When Ta(NH)Cl(ads) on nitrogen-terminated ε-TaN(10-11) is calculated with rev-vdW-DF2, the shortest interfacial Ta–N bond, adsorbate Ta to surface N is 2.06 Å, the shortest bond from adsorbate Ta to surface Ta is 2.78 Å, the shortest interfacial N–Ta bond, adsorbate N to surface Ta is 2.15 Å, the d_Ta–Cl of the adsorbed species is 2.32 Å, the d_Ta–N of the adsorbed species is 2.02 Å and the d_N–H of the adsorbed species is 1.03 Å.